Simulation summary

Crystal & Symmetry & Case & Method & Remark & Result \\
\hline
LiPrO$_2$ & P2$_1$/c & Cl$_\text{O}$ defect, crystallographic site 4e, x/a = 0.07, y/b = 0.63, z/c = 0.8 & HSE06 hybrid DFT & further charges may be stable; 4f levels left out & transition level above valence band (+1/0) 4.62 eV; transition level below conduction band (+1/0) 0.34 eV \\
cuspidine-type Pr$_4$Ga$_2$O$_9$ & - & Mg$_\text{Ga}$ defect, crystallographic site 4e, x/a = 0.15, y/b = 0.19, z/c = 0.62 & r2SCAN with HSE06 band edges & further charges may be stable & unpaired electrons (charge +2) 1; unpaired electrons (charge 0) 1; unpaired electrons (charge -1) 0.00 \\
Nb7B4C4 & Immm & B and Nb on each other's sites, charge: 0 & r2SCAN meta-GGA & - & energy to exchange two nearby atoms 11.19 eV \\
TiSiO$_4$ & F-43m & Ti$_\text{Si}$ defect & r2SCAN with HSE06 band edges & - & unpaired electrons (charge 0) 0.00; unpaired electrons (charge -1) 1 \\
UO2Cl2 & Pnma & interstitial H & DD-RSH-CAM & - & transition level above valence band (+1/0) 1.61 eV; transition level below conduction band (+1/0) 3.78 eV \\
L12 Pt$_3$Al (110) & - & outermost layer a half layer of Pt, subsurface PtAl & r2SCAN meta-GGA & - & tensile surface stress averaged over directions 2.1 N/m \\
C$_8$H$_{10}$Cl$_2$MnN$_4$O$_2$ (100) & C2/c & outermost layer H, subsurface C, from the bulk band edges & HSE06 hybrid DFT & - & electron affinity 2.57 eV \\
Y$_6$ZnGe$_2$S$_{14}$ (10-10) & P3 & outermost layer a half layer of Zn, subsurface 2 S, from the bulk band edges & HSE06 hybrid DFT & - & ionization potential 6.08 eV \\
Ti$_4$SiC$_2$ & Cmcm & neutral Vac$_\text{Ti}$ defect, Wyckoff position 4c at (0, 0.42, 0.25), Ti-rich limit & r2SCAN meta-GGA & - & formation energy 3.77 eV \\
LaCO (001) & C2/m & outermost layer O, subsurface La & r2SCAN meta-GGA & - & surface energy 0.91 J/m2 \\
RbAuBr4 & P21/c & Br vacancy, site 4e at 0.46 0.7 0.33 & HSE06 hybrid DFT & - & transition level above valence band (+1/0) 0.85 eV; transition level below conduction band (+1/0) 1.59 eV; transition level above valence band (0/-1) 2.19 eV; transition level below conduction band (0/-1) 0.25 eV \\
melilite-type Ba$_2$CoSi$_2$O$_7$ & - & neutral Vac$_\text{Ba}$ defect, Ba-rich conditions & r2SCAN+U & - & change of net moment 0.0 μB \\
hafnon (HfSiO$_4$) & - & F$_\text{O}$-Si$_\text{Hf}$ & r2SCAN meta-GGA & - & binding energy (positive if they attract) (F_O(+1) + Si_Hf(+1) → F_O–Si_Hf(+2)) 0.71 eV; binding energy (positive if they attract) (F_O(+1) + Si_Hf(0) → F_O–Si_Hf(+1)) 0.94 eV; binding energy (positive if they attract) (F_O(+1) + Si_Hf(-1) → F_O–Si_Hf(0)) 1.55 eV; binding energy (positive if they attract) (F_O(+1) + Si_Hf(-2) → F_O–Si_Hf(-1)) 1.90 eV \\
CuInSeS & Cc & In vacancy & r2SCAN with HSE06 band edges & further charges may be stable & transition level above valence band (+1/-1) 0.26 eV; transition level below conduction band (+1/-1) 0.75 eV; transition level above valence band (-1/-3) 0.65 eV; transition level below conduction band (-1/-3) 0.35 eV \\
InGaZnO$_4$ & P2/m & Sn$_\text{In}$-Vac$_\text{Zn}$, ordered alloy & PBE0 & Sn_In–v_Zn can rearrange into a lower defect & metastable transition level above valence band (0/-1) 1.22 eV \\
Mo2C & P-31m & Mo migration by the vacancy mechanism, path: the easiest & r2SCAN on a learned potential's paths & - & migration barrier 2.25 eV \\
PuI4 & P-1 & - & r2SCAN+rVV10 & - & exfoliation energy 12.0 meV/Å²; exfoliation energy 68 meV/atom; exfoliation energy from a better stacking 12.5 meV/Å² \\
YScO3 & R-3 & (10-11) surface, ending in O over Sc, from the bulk band edges & HSE06 hybrid DFT & - & ionization potential 6.67 eV \\
DyMoO$_4$Cl (110) & C2/m & outermost layer Cl, subsurface O & r2SCAN meta-GGA & 4f levels left out & filled surface states above valence top 0.25 eV; tensile surface stress averaged over directions 0.2 N/m \\
ZnAlSbTe & R3m & In$_\text{Zn}$ defect, growth conditions giving the lowest defect formation energy & r2SCAN+rVV10 with HSE06 band edges & - & formation energy with Fermi level at valence band top (charge +1) -0.45 eV; formation energy with Fermi level at valence band top (charge -1) 2.63 eV \\
Mo$_3$Al$_8$ (31-2) & C2/m & outermost layer Mo$_3$Al$_8$, subsurface Mo$_3$Al$_8$ & r2SCAN meta-GGA & - & surface energy 1.88 J/m2 \\
NdOCl & P4/nmm & Zr$_\text{Nd}$ defect, growth conditions giving the lowest defect formation energy & r2SCAN with HSE06 band edges & - & formation energy with Fermi level in mid gap -0.47 eV \\
sinoite (Si$_2$N$_2$O) & - & Vac$_\text{O}$-Vac$_\text{Si}$ & HSE06 hybrid DFT & v_O–v_Si(-4) may not be converged & net spin moment (charge -4) 0 μB \\
Y$_4$CS$_2$ (201) & Cmmm & outermost layer Y, subsurface Y$_2$CS$_2$ & r2SCAN meta-GGA & - & tensile surface stress averaged over directions 1.1 N/m \\